r²SCAN run on SnFe2CdNa4O8 (C2/m, No. 12) finished: calculated density = 5.09 g/cm^3, E_compound − E_competing phases = 69 meV atom⁻¹, cohesion energy = 4.25 eV atom⁻¹
r²SCAN run on W4Na2O13 (P-1, No. 2) finished: calculated density = 6.50 g/cm^3, E_compound − E_competing phases = 69 meV atom⁻¹, cohesion energy = 5.98 eV atom⁻¹
r²SCAN run on BiCsSe3 (P-1, No. 2), spin-unpolarized finished: calculated density = 5.27 g/cm^3, cohesion energy = 2.83 eV atom⁻¹
r2SCAN+rVV10 run on ScInSe3 (I41/amd) finished: calculated density = 4.99 g/cm^3, E_compound − E_competing phases = 37 meV atom⁻¹, cohesion energy = 4.28 eV atom⁻¹
r²SCAN run on RbFeO2 (Pna21) finished: calculated density = 4.21 g/cm^3, cohesion energy = 4.56 eV atom⁻¹
r²SCAN run on Ga3In2N5 (P21, No. 4) finished: calculated density = 6.56 g/cm^3, E_compound − E_competing phases = 19 meV atom⁻¹, cohesion energy = 4.14 eV atom⁻¹
r2SCAN+rVV10 run on Bi2Mn2O3S2 (I4/mmm) finished: calculated density = 7.43 g/cm^3, cohesion energy = 4.25 eV atom⁻¹
r2SCAN+U run on Fe22Zn7O40 (P1, No. 1) finished: calculated density = 5.15 g/cm^3
r²SCAN run on Be2Mn (P63/mmc, No. 194) finished: calculated density = 4.32 g/cm^3, E_compound − E_competing phases = -116 meV atom⁻¹, cohesion energy = 3.85 eV atom⁻¹, density of states at the Fermi level = 0.19 per eV per atom; vs experiment: density 4.494 g/cm³ (X-ray density)
r²SCAN run on GaSiO2 (R-3m, No. 166) finished: calculated density = 4.14 g/cm^3, E_compound − E_competing phases = 328 meV atom⁻¹, cohesion energy = 5.24 eV atom⁻¹, density of states at the Fermi level = 0.10 per eV per atom
r²SCAN run on NaLiCuOF2 (P1) finished: calculated density = 3.94 g/cm^3, E_compound − E_competing phases = 56 meV atom⁻¹
r²SCAN run on Ru2FeMnSc2 (Ama2, No. 40) finished: calculated density = 7.08 g/cm^3, E_compound − E_competing phases = 46 meV atom⁻¹, cohesion energy = 5.10 eV atom⁻¹, density of states at the Fermi level = 0.91 per eV per atom
r2SCAN+rVV10 run on 1T-ZrS2 finished: calculated density = 3.76 g/cm^3, E_compound − E_competing phases = -55 meV atom⁻¹, cohesion energy = 5.84 eV atom⁻¹; vs experiment: density 3.82 g/cm³ (hexagonal, 298 K), cohesive energy 5.98 eV per atom (heats of formation)
r2SCAN+rVV10 run on Cu3SF (Pnma, No. 62) finished: calculated density = 6.22 g/cm^3, E_compound − E_competing phases = 102 meV atom⁻¹, cohesion energy = 3.86 eV atom⁻¹
r2SCAN+rVV10 run on InCuTe2 (P-3m1, No. 164), spin-unpolarized finished: calculated density = 5.92 g/cm^3, cohesion energy = 3.19 eV atom⁻¹, density of states at the Fermi level = 0.166 per eV per atom; vs experiment: InCuTe2 (I-42d): cohesive energy 2.78 eV per atom (heat of atomization); InCuTe2 (chalcopyrite, I-42d): density 6.1 g/cm³
r2SCAN+rVV10 run on Sb4As2Te3 (Cm, No. 8) finished: calculated density = 6.37 g/cm^3, E_compound − E_competing phases = 15 meV atom⁻¹, cohesion energy = 2.82 eV atom⁻¹, density of states at the Fermi level = 0.03 per eV per atom
r²SCAN run on Hf2GeO6 (P-1, No. 2) finished: calculated density = 9.07 g/cm^3, E_compound − E_competing phases = 35 meV atom⁻¹, cohesion energy = 6.86 eV atom⁻¹
r²SCAN run on Rb4SiCl3 (I-43m, No. 217) finished: calculated density = 2.72 g/cm^3, E_compound − E_competing phases = 25 meV atom⁻¹, cohesion energy = 3.12 eV atom⁻¹
r2SCAN+rVV10 run on Ga2O5Se (P1, No. 1) finished: calculated density = 4.99 g/cm^3, E_compound − E_competing phases = 21 meV atom⁻¹, cohesion energy = 4.49 eV atom⁻¹
r²SCAN run on PtZr3B3 (P2/m, No. 10) finished: calculated density = 8.74 g/cm^3, E_compound − E_competing phases = 92 meV atom⁻¹, cohesion energy = 6.84 eV atom⁻¹, density of states at the Fermi level = 0.44 per eV per atom
r2SCAN+rVV10 run on BiSrTl3Te4 (Cm, No. 8) finished: calculated density = 7.02 g/cm^3, E_compound − E_competing phases = 101 meV atom⁻¹, cohesion energy = 3.02 eV atom⁻¹
r2SCAN+U run on Li5Fe3(PO4)4 (P21/c) finished: calculated density = 3.34 g/cm^3, E_compound − E_competing phases = 22 meV atom⁻¹
r²SCAN run on SrO2 (Immm) finished: calculated density = 4.36 g/cm^3, E_compound − E_competing phases = 23 meV atom⁻¹, cohesion energy = 4.57 eV atom⁻¹; vs experiment: SrO2 (tetragonal, I4/mmm): density 4.7 g/cm³
r2SCAN+rVV10 run on ZnSbCl7 (P21, No. 4) finished: calculated density = 3.09 g/cm^3, E_compound − E_competing phases = 42 meV atom⁻¹, cohesion energy = 2.56 eV atom⁻¹